V6IrAl intermetallic (space group Pm-3, cubic), neutral Ir-on-Al antisite, vs. pure elements, 32 atoms/cell; MS-PBEl (remark: doubtful: it includes the strain energy of another functional's geometry); formation enthalpy -1.34 eV
Pt2CuAl intermetallic (space group I4/mmm, tetragonal), neutral Pt vacancy defect, vs. pure elements, 32 atoms/cell; DFT-PBEsol; formation enthalpy 2.02 eV
Sc3Pt4In intermetallic (space group R-3m, rhombohedral), neutral Sc vacancy defect (14-fold site), vs. pure elements, 32 atoms/cell; PET-MAD-S 1.6 (machine-learned potential); formation enthalpy 3.23 eV
Sc3Pd12Sb (scandium palladium antimonide) (space group P4/mmm, tetragonal), neutral Sc vacancy defect (site 2 of 2), vs. pure elements, 32 atoms/cell; PET-MAD-S 1.6 (machine-learned potential); formation enthalpy 4.49 eV
Cd4SSe2Te (space group R3m, rhombohedral), neutral Cd vacancy defect (next to 3 S and 1 Se), vs. pure elements, 32 atoms/cell; SevenNet-0 (machine-learned potential); formation enthalpy 2.57 eV
TiNbZn2 (space group P4/mmm), neutral Ti vacancy, 32-atom cell, from the pure elements; DFT-HSE06 (remark: doubtful: it includes the strain energy of another functional's geometry); formation enthalpy 2.66 eV
CdZn2SeTe2 (space group C222), neutral Se vacancy, 24-atom cell, from the pure elements; DFT-r2SCAN; formation enthalpy 3.69 eV
CsKCd2P2 (cesium potassium cadmium phosphide) (space group P-3m1, trigonal), neutral P vacancy defect, vs. pure elements, 24 atoms/cell; DFT-HSE06 (remark: doubtful: it includes the strain energy of another functional's geometry); formation enthalpy 2.48 eV
Zr2NbSi2 (zirconium niobium silicide) (space group P4/mbm, tetragonal), neutral H at an interstitial site, vs. pure elements, 30 atoms/cell; MACE-MPA-0 (machine-learned potential); formation enthalpy -0.71 eV
Pd5SnGe (palladium tin germanide) (space group P4/mmm, tetragonal), neutral Pd-on-Sn antisite, vs. pure elements, 28 atoms/cell; DFT-r2SCAN; formation enthalpy 1.95 eV
CaMgAl intermetallic (space group C2/m, monoclinic), neutral Mg-on-Al antisite, vs. pure elements, 36 atoms/cell; vdW-DF-C09; formation enthalpy 0.34 eV
CaIrSn intermetallic (space group P31m, trigonal), neutral Sn vacancy defect, vs. pure elements, 27 atoms/cell; DFT-PBEsol; formation enthalpy 2.71 eV
Ba2CaTaO6 (barium calcium tantalum oxide) (space group C2/m, monoclinic), neutral Ba self-interstitial, vs. pure elements, 30 atoms/cell; r²SCAN+SOC (remark: doubtful: it includes the strain energy of another functional's geometry); formation enthalpy 0.80 eV
HfSn4S3Se7 (space group P3m1, trigonal), neutral S-on-Se antisite (site 3 of 7), vs. pure elements, 45 atoms/cell; PET-OMat-S+D3(BJ) (machine-learned potential); formation enthalpy -0.29 eV
Mg2La intermetallic (space group P6_3/mmc, hexagonal), neutral Mg vacancy defect (site 1 of 2), in the lanthanum-rich limit, using a cell of 36 atoms; rev-vdW-DF2 (remark: doubtful: it includes the strain energy of another functional's geometry); formation enthalpy 1.15 eV
HfW3N2 (hafnium tungsten nitride) (space group P4mm, tetragonal), neutral W vacancy defect (site 2 of 3), vs. pure elements, 24 atoms/cell; DFT-HSE06 (remark: doubtful: it includes the strain energy of another functional's geometry); formation enthalpy 2.83 eV
V3PdCu intermetallic (space group I4mm, tetragonal), neutral Pd vacancy defect, vs. pure elements, 25 atoms/cell; DFT-PBEsol; formation enthalpy 2.06 eV
Hf3ZrS7Te (space group Pm, monoclinic), neutral H at an interstitial site, vs. pure elements, 24 atoms/cell; DFT (LDA) (remark: doubtful: it includes the strain energy of another functional's geometry); formation enthalpy 0.34 eV
ordered Sn0.3125Ge0.625Si0.0625 (space group P3m1, trigonal), neutral Ge vacancy defect (site 8 of 10), vs. pure elements, 48 atoms/cell; DFT-r2SCAN; formation enthalpy 1.57 eV
In2SbTe (space group P4/mmm, tetragonal), neutral Te vacancy defect, vs. pure elements, 32 atoms/cell; SevenNet-0 (machine-learned potential); formation enthalpy 0.73 eV
Ca3MgPd8 intermetallic (space group Cm, monoclinic), neutral C at an interstitial site, vs. pure elements, 36 atoms/cell; optB88-vdW (remark: doubtful: it includes the strain energy of another functional's geometry); formation enthalpy 2.04 eV
CsK2Cu3Sb2 (cesium potassium copper antimonide) (space group R-3m, rhombohedral), neutral K-on-Cs antisite, vs. pure elements, 32 atoms/cell; optB88-vdW (remark: doubtful: it includes the strain energy of another functional's geometry); formation enthalpy 0.24 eV
La2CuAl3 intermetallic (space group P6_3/mmc, hexagonal), neutral Al vacancy defect, vs. pure elements, 36 atoms/cell; DFT-HSE06 (remark: doubtful: it includes the strain energy of another functional's geometry); formation enthalpy 2.00 eV
La3Rh7Au2 intermetallic (space group C2/m, monoclinic), neutral La-on-Au antisite, vs. pure elements, 36 atoms/cell; DFT-HSE06 (remark: doubtful: it includes the strain energy of another functional's geometry); formation enthalpy -0.35 eV